When the reactant complex of the gas-phase oxidative addition Ru(cymene) + HCl → RuH(cymene)Cl (triplet; cymene: p-cymene) is calculated with r²SCAN-D4//ωB97X-D3(BJ) (ωB97X-V for some structures) (remark: not checked against measurements), the ΔH(298 K) relative to separated reactants is -61.7 kJ mol⁻¹. When Si(111)-H surface (one H on each top Si atom) at an adsorbed HF coverage of 5.2 per nm² (in-plane supercell area: 1.15 nm2) is calculated with r²SCAN+rVV10 (remark: a rebuilt layer, which a real surface needn't reach), the broken back-bond count per simulation cell is 6. We ran r²SCAN+rVV10 on HfCl4 adsorbed on the β-Si3N4(0001) surface bearing 6.0 F and 6.0 NH groups per nm² (adsorbed as the whole molecule, 0.67 per square nanometre) and found that its adsorbate net charge from Bader analysis is 0.02 e and its adsorption-induced vacuum level shift is 0.45 eV. We ran r²SCAN-D4//ωB97X-D3(BJ) on the gas-phase dissociative ionization e⁻ + AlH(NHtBu) → AlH + NHtBu⁺ (rearranged) + 2 e⁻ (remark: not checked against measurements) and found that its Eth (thermochemical, 0 K) is 8.01 eV. When the homogeneous gas reaction in which Pt(CH3)2(CO)2 and Si2H6 swap ligands to yield PtH(CH3)(CO)2 and CH3SiH2SiH3 is calculated with ωB97M-V//ωB97X-D3(BJ) (remark: not checked against measurements), the enthalpy change from reactants to products at 298 K is -42.7 kJ mol⁻¹, the reaction Gibbs energy ΔrG at 100 °C and 1 bar is -50.0 kJ mol⁻¹, the reaction Gibbs energy ΔrG at 200 °C and 1 bar is -52.0 kJ mol⁻¹, the reaction Gibbs energy ΔrG at 300 °C and 1 bar is -54.1 kJ mol⁻¹ and the reaction Gibbs energy ΔrG at 400 °C and 1 bar is -56.2 kJ mol⁻¹. We ran B3LYP-D4/C-PCM with no outer waters on aqueous [In(CH3S)(H2O)5]²⁺ (distorted octahedral, singlet, ligand bound by 1 thiol S; ligand, in any protonation state: methanethiolate) and found that its O–H bond length for the most positively charged H is 0.973 Å, its vibrational ZPE is 425.3 kJ mol⁻¹ and its ligancy of In is 6. We ran HSE06 ΔSCF on r²SCAN geometries on an O atom (neighbours Zn at 1.94 Å (which has 4 O), Zn at 1.97 Å (4 O), In at 2.16 Å (4 O), In at 2.16 Å (5 O); 2.74 Å from the defect) at an O vacancy holding two H (charge 0; as two H on metals; the missing O was bonded to 1 In, 1 Ga and 1 Zn; nearest metals Ga at 1.9 Å, Zn at 2.3 Å, In at 2.5 Å, Ga at 2.8 Å and Ga at 3.1 Å) in amorphous InGaZnO4 (remark: not checked against measurements; a learned potential made the glass; includes a lasting rearrangement of the glass) and found that its O 1s XPS binding energy shift vs. the mean over O atoms in the defect-free film is -0.14 eV. We ran HISS on C on O's site near the interface of amorphous SiO2 on amorphous InGaZnO4 (model 2) (4.0 Å from interface 1 on the amorphous InGaZnO4 side) (remark: one site in one model; a metastable level in HSE06; the glass itself may hold the carrier; the same calculation in HSE06 missed its lab check) and found that its (-1/-2) charge transition level above the a-InGaZnO4 VBM is 3.14 eV.